Compound	Theory	Remark	Result
crystalline Ta3AlC4/a-Al2O3 stack	r2SCAN	a learned potential made the glass; this method failed its lab check	Φm,eff 3.883 eV
crystalline TiZrN2/a-ZrO2 stack, interfacial oxygen 4.5 nm⁻²	r2SCAN	a learned potential made the glass; this method failed its lab check	Φm,eff 4.479 eV
largely disordered Be3Sc/a-Al2O3 stack, interfacial oxygen 2 nm⁻²	r2SCAN	a learned potential made the glass; this method failed its lab check	Φm,eff 3.467 eV
crystalline HfTa/a-Al2O3 stack, interfacial oxygen 2 nm⁻²	r2SCAN	a learned potential made the glass; this method failed its lab check	Φm,eff 3.850 eV
crystalline Mo3NbN4/a-ZrO2 stack, interfacial oxygen 7 nm⁻²	r2SCAN	a learned potential made the glass; this method failed its lab check	Φm,eff 5.070 eV
largely disordered Mg3Ru/a-ZrO2 stack, interfacial oxygen 4.5 nm⁻²	r2SCAN	a learned potential made the glass; this method failed its lab check	Φm,eff 3.393 eV
BiMn on amorphous ZrO2	r2SCAN	a learned potential made the glass; this method failed a lab check: effective work function on HfO₂	Φm,eff 4.279 eV
crystalline MoAlN2/a-ZrO2 stack, interfacial oxygen 7 nm⁻²	r2SCAN	a learned potential made the glass; this method failed its lab check	Φm,eff 4.668 eV
W3Rh/a-HfSiO4 stack	r2SCAN	a learned potential made the glass; this method failed a lab check: effective work function on HfO₂	Φm,eff 4.554 eV
crystalline W3Nb/a-HfO2 stack	r2SCAN	a learned potential made the glass; this method failed its lab check	Φm,eff 3.956 eV
crystalline Zr3WN4/a-HfO2 stack, interfacial oxygen 4.5 nm⁻²	r2SCAN	a learned potential made the glass; this method failed its lab check	Φm,eff 4.332 eV
largely disordered PbTa/a-ZrO2 stack, interfacial oxygen 4.5 nm⁻²	r2SCAN	a learned potential made the glass; this method failed its lab check	Φm,eff 3.986 eV
crystalline Ru3Pt/a-ZrO2 stack, interfacial oxygen 4.5 nm⁻²	r2SCAN	a learned potential made the glass; this method failed its lab check	Φm,eff 5.336 eV
crystalline Cr3Ir on amorphous Al2O3	r2SCAN	a learned potential made the glass; this method failed its lab check	Φm,eff 4.574 eV
crystalline NbTiN2 on amorphous Al2O3	r2SCAN	a learned potential made the glass; this method failed its lab check	Φm,eff 3.266 eV
crystalline HfZrC2/a-HfO2 stack	r2SCAN	a learned potential made the glass; this method failed its lab check	Φm,eff 4.595 eV
IrZr on amorphous HfO2	r2SCAN	a learned potential made the glass; this method failed a lab check: effective work function on HfO₂	Φm,eff 3.814 eV
crystalline V3Nb/a-ZrO2 stack, interfacial oxygen 7 nm⁻²	r2SCAN	a learned potential made the glass; this method failed its lab check	Φm,eff 3.865 eV
crystalline V3ZrN4/a-ZrO2 stack, interfacial oxygen 7 nm⁻²	r2SCAN	a learned potential made the glass; this method failed its lab check	Φm,eff 5.022 eV
PdZn/a-SiO2 stack	r2SCAN	a learned potential made the glass	Φm,eff 3.954 eV; work function of the metal surface exposed by separating the interface 4.274 eV; unrelaxed Wad 0.226 J/m2
Ru3Sr/a-Al2O3 stack	r2SCAN	a learned potential made the glass; this method failed a lab check: effective work function on HfO₂	Φm,eff 3.308 eV
La3Nb/a-ZrO2 stack	r2SCAN	a learned potential made the glass; this method failed a lab check: effective work function on HfO₂	Φm,eff 3.616 eV
largely disordered PtTl on amorphous Al2O3 with 2 O/nm² between them	r2SCAN	a learned potential made the glass; this method failed its lab check	Φm,eff 5.212 eV
crystalline Rh3Ta/a-Al2O3 stack, interfacial oxygen 7 nm⁻²	r2SCAN	a learned potential made the glass; this method failed its lab check	Φm,eff 5.999 eV
Co3In on amorphous HfSiO4	r2SCAN	a learned potential made the glass; this method failed a lab check: effective work function on HfO₂	Φm,eff 4.316 eV
NbNi/a-SiO2 stack	r2SCAN	a learned potential made the glass	Φm,eff 4.104 eV; work function of the metal surface exposed by separating the interface 4.204 eV
largely disordered Mg on amorphous HfSiO4 with 4.5 O/nm² between them	r2SCAN	a learned potential made the glass; this method failed its lab check	Φm,eff 3.664 eV
Nb3Pt on amorphous HfO2	r2SCAN	a learned potential made the glass; this method failed a lab check: effective work function on HfO₂	Φm,eff 3.809 eV
crystalline Ta3ScN4/a-ZrO2 stack, interfacial oxygen 4.5 nm⁻²	r2SCAN	a learned potential made the glass; this method failed its lab check	Φm,eff 4.229 eV
Ag3Hf/a-Al2O3 stack	r2SCAN	a learned potential made the glass; this method failed a lab check: effective work function on HfO₂	Φm,eff 3.932 eV
PbSb on amorphous SiO2	r2SCAN	a learned potential made the glass	Φm,eff 4.034 eV; work function of the metal surface exposed by separating the interface 3.917 eV; unrelaxed Wad 0.127 J/m2
crystalline Ti3HfC4/a-HfO2 stack, interfacial oxygen 7 nm⁻²	r2SCAN	a learned potential made the glass; this method failed its lab check	Φm,eff 3.776 eV